DFT results

Within GGA-PBEsol, LaTe [Fm-3m] (on the lattice of LaSe) is found to have an incompressibility of 130 GPa. Measurements on unstrained LaTe (Fm-3m) find a bulk modulus of 60.6 GPa. AlGa2P3 [Imm2, #44] (pressurized to 8 GPa) was studied in GGA-PBEsol, where its incompressibility equals 118 GPa.